Calculated properties

Ti-Pd compound Ti2Pd7 [C2/m, no. 12] by PBEsol → average distance from the Pd site to its first coordination shell 2.743 Å